Crystal	Symmetry	System	Functional	Remark	Result
CuNiMg₄	P4/mcc	(101) slab, 8.0 Å film	GGA-PBEsol	-	vacuum work function 3.74 eV
Sb₂OSSe	C2/m	nanosheet, 2 layers	r²SCAN+D3(BJ)-ATM	-	calculated direct band gap 1.821 eV
Ni₂Nb₂GeSi	Pmc2₁	(010) slab, 14.2 Å film	r²SCAN	-	surface energy per unit area 2.45 J m-2
PbCd3Se2TeS	Fmm2	-	GGA-PBEsol	-	formation energy from the elements -0.43 eV per atom
WC-type MoN	P-6m2	Br substituting for N, 12.5% Br	DFT-LDA	-	near-Fermi-level density of states (DOS, window half-width ≈ 0.4 eV) 0.420 states/eV per atom
Ga₅AgMg₄	P4/mmm	(110) slab, 6.3 Å film	HSE	doubtful: it includes the strain energy of another functional's geometry	surface energy per unit area 0.73 J m-2
SnHfSSe₃	-	neutral S-on-Sn antisite defect (S_{Sn}) in a sheet, 24-atom cell, from the pure elements	PET-OMat-S+D3(BJ) (machine-learned potential)	-	defect formation energy 1.94 eV
Cr₆ScGe₆	P6/mmm	(101̄1) slab, 7.6 Å film	DFT-LDA	doubtful: it includes the strain energy of another functional's geometry	surface energy per unit area 2.27 J m-2